DFT results

Formula; System; Method; Remark; Result
interstitial H near the interface of amorphous SiO2 on amorphous InGaZnO4 (model 2); 5.0 Å from interface 2 in a-SiO2, bonded to 1 O for q = +1 and to 1 Si for q = -1; HSE06; "one site in one model; this method missed its lab check"; isotropic O-17 hyperfine coupling of the atom with the most spin (charge state 0) -40.3 MHz
Zn substituting for Hf near the a-HfO2/a-In3GaZn2O8 interface; 5.8 Å deep in the a-HfO2 layer measured from interface 2, bonded to 6 O; HSE06; "one site in one model; this method missed its lab check"; isotropic O-17 hyperfine coupling of the atom with the most spin (charge state -1) -49.9 MHz